Within SCAN, hcp holmium (remark: 4f moments left out) is found to have a spin moment of holmium of 0.12 μB. Measurements on it find an ordered moment of 9.7 μB (for Ho, approximate, conical structure, neutron diffraction).